{"compound": "Mo(C2H4)Br3/Mo(110)", "method": "r²SCAN+rVV10//rev-vdW-DF2", "remark": "the same calculation in rev-vdW-DF2 missed its lab check; some starts fell apart, so it may be short-lived", "formation energy w.r.t. Mo(s) + HBr(g) + CH4(g) + H2(g) [eV]": -4.96}
{"compound": "Rh(cod) adsorbed on Rh(111) precovered with 4.0 N per nm²", "system": "1.01 nm² cell, cod: 1,5-cyclooctadiene", "method": "RPBE//rev-vdW-DF2", "remark": "the same calculation in rev-vdW-DF2 missed its lab check on clean surfaces", "formation energy, ΔE_form, using solid Rh, CH4 gas and H2 gas as references [eV]": 8.72, "shift in adsorption energy vs. the clean surface (positive if weaker) [eV]": -0.32}
{"compound": "SiH3SiH2 on tetragonal MoSi2(112) with Si termination", "method": "r²SCAN+rVV10//rev-vdW-DF2", "remark": "the same calculation in rev-vdW-DF2 missed its lab check", "formation energy ΔEf with respect to gaseous SiH4 and H2 [eV]": -0.96}
{"compound": "Ir(hfac) adsorbed on Ir(111)", "system": "hfac: hexafluoroacetylacetonate", "method": "r²SCAN+rVV10//rev-vdW-DF2", "remark": "the same calculation in rev-vdW-DF2 missed its lab check", "formation energy relative to Ir(s), H2O(g), CH4(g), HF(g) and H2(g) [eV]": 10.54}
{"compound": "Ru(EtCp) adsorbed on Ru(0001)", "method": "r²SCAN+rVV10//rev-vdW-DF2", "remark": "the same calculation in rev-vdW-DF2 missed its lab check", "formation energy, ΔE_form, using solid Ru, CH4 gas and H2 gas as references [eV]": 6.50}
{"compound": "an interstitial H2 molecule in amorphous InGaZnO4 of low density (5.53 g/cm³)", "system": "mean over sites beside voids, Fermi level at the conduction band minimum, against H2 gas", "method": "DD-PBE0", "remark": "a learned potential made the glass; not checked against measurements", "formation energy of molecular H2 (q = 0) [eV]": 0.04}
{"compound": "N on O's site in amorphous In-Ga-Zn oxide (In:Ga:Zn = 5:1:6)", "system": "at an O site originally bonded to Ga at 1.83 Å, Zn at 1.90 Å, In at 2.20 Å, Fermi level at the conduction band minimum, against ½N2 and ½O2", "method": "HSE", "remark": "a learned potential made the glass; not checked against measurements, and a related check on crystals missed; one site in one model", "formation energy in charge state +1 [eV]": 4.38, "formation energy in charge state -1 [eV]": 4.39}
{"compound": "Zn(N(CH3)2) adsorbed on W(110)", "method": "r²SCAN+rVV10//rev-vdW-DF2", "remark": "the same calculation in rev-vdW-DF2 missed its lab check", "formation energy w.r.t. Zn(s) + CH4(g) + NH3(g) + H2(g) [eV]": 0.74}
{"compound": "CHCHC adsorbate on Ni-terminated δ-Ni2Si(100) (lattice axes b < a < c)", "method": "optB88-vdW//rev-vdW-DF2", "remark": "the same calculation in rev-vdW-DF2 missed its lab check", "formation energy ΔEf with respect to gaseous CH4 and H2 [eV]": 3.76}
{"compound": "SiClI2 on Si-terminated Mo3Si(110)", "method": "rev-vdW-DF2", "remark": "this method missed its lab check", "formation energy relative to HCl(g), SiH4(g), HI(g) and H2(g) [eV]": -4.32}
{"compound": "interstitial H near the interface of SiO2 on Si(001) under 1.5% biaxial tension", "system": "8.2 Å into the Si from interface 1, bonded to 2 Si at charge +1, bonded to 1 Si at charge -1, Fermi level at the VBM of Si, against H2 molecules", "method": "r²SCAN", "remark": "one site in one model; not checked against measurements", "defect formation energy in charge state +1 [eV]": 1.08, "defect formation energy in charge state 0 [eV]": 1.49, "defect formation energy in charge state -1 [eV]": 2.01}
{"compound": "CH2CHCHC adsorbed on Si-terminated C54-TiSi2(111)", "method": "optB88-vdW//rev-vdW-DF2", "remark": "the same calculation in rev-vdW-DF2 missed its lab check; the surface itself rearranges", "formation energy ΔEf with respect to gaseous CH4 and H2 [eV]": 4.19}
{"compound": "Cl on O's site in amorphous In-Ga-Zn oxide (In:Ga:Zn = 4:2:3)", "system": "mean over sites, Fermi level at the conduction band minimum, against ½Cl2 and ½O2", "method": "r²SCAN", "remark": "a learned potential made the glass; not checked against measurements", "formation energy in charge state +1 [eV]": 1.48}
{"compound": "Co(tmeda)(C2H4) adsorbed on Co(0001)", "system": "tmeda: tetramethylethylenediamine", "method": "optB88-vdW//rev-vdW-DF2", "remark": "the same calculation in rev-vdW-DF2 missed its lab check", "formation energy w.r.t. Co(s) + CH4(g) + NH3(g) + H2(g) [eV]": 6.11}
{"compound": "CHCHNH2* on Al/Ni-terminated NiAl(110)", "method": "r²SCAN+rVV10//rev-vdW-DF2", "remark": "the same calculation in rev-vdW-DF2 missed its lab check", "formation energy relative to CH4(g), NH3(g) and H2(g) [eV]": 2.41}
{"compound": "SiCl2SiCl3* on Ni/Si-terminated NiSi(111)", "method": "rev-vdW-DF2", "remark": "this method missed its lab check", "formation energy relative to HCl(g), SiH4(g) and H2(g) [eV]": -5.33}